1. Ta (tantalum) (Pm-3n): WC density of states N(E) averaged over approximately EF ± 0.2 eV 1.047 states/eV per atom